Calculated properties

Crystal	System	Method	Remark	O K-edge onset energy relative to that of the same atom in the defect-free cell [eV]	O K-edge XAS spectral centroid relative to that of the same atom in the absence of the defect [eV]
a-Ga-Zn-O (cation ratio Ga:Zn = 2:1)	O atom (neighbours Ga at 1.84 Å (which has 4 O), Ga at 1.87 Å (5 O), Zn at 2.08 Å (4 O), Zn at 2.17 Å (5 O); 2.47 Å from the defect) at an O vacancy (charge +2; the missing O was bonded to 3 Ga; nearest metals Ga at 2.4 Å, Ga at 2.5 Å, Ga at 2.6 Å, Ga at 2.8 Å and Zn at 3.0 Å)	r2SCAN with half a core hole	such values missed their lab check; a learned potential made the glass; includes a lasting rearrangement of the glass	0.39	-0.16
a-In-Zn-O (cation ratio In:Zn = 1:2)	O atom (neighbours Zn at 1.95 Å (which has 4 O), In at 2.02 Å (5 O), In at 2.04 Å (4 O); 2.39 Å from the defect) at an O vacancy (charge +2; the missing O was bonded to 3 In and 1 Zn; nearest metals In at 2.3 Å, Zn at 2.5 Å, In at 2.7 Å, In at 3.2 Å and In at 3.3 Å)	r2SCAN with a full core hole	such values missed their lab check; a learned potential made the glass	0.01	-0.12
amorphous Ga-Zn oxide (Ga:Zn = 1:1)	O atom (of a hydroxyl; neighbours Ga at 1.88 Å (which has 4 O), Zn at 2.00 Å (5 O); H at 0.966 Å; 0.97 Å from the defect) at interstitial H (charge +1; as a hydroxyl; nearest metals Ga at 2.4 Å, Zn at 2.4 Å, Ga at 3.0 Å, Zn at 3.1 Å and Zn at 3.5 Å)	r2SCAN with half a core hole	such values missed their lab check; a learned potential made the glass	1.27	1.13
a-InGaZnO (In:Ga:Zn = 1:3:6)	O atom (neighbours Ga at 1.90 Å (which has 4 O), Zn at 1.97 Å (4 O), Zn at 2.03 Å (3 O), In at 2.17 Å (5 O); 2.61 Å from the defect) at an O vacancy (charge 0; the missing O was bonded to 1 Ga and 3 Zn; nearest metals Ga at 1.6 Å, Zn at 1.7 Å, Zn at 1.8 Å, Zn at 2.7 Å and Zn at 3.0 Å)	r2SCAN with half a core hole	such values missed their lab check; a learned potential made the glass	-0.20	-0.11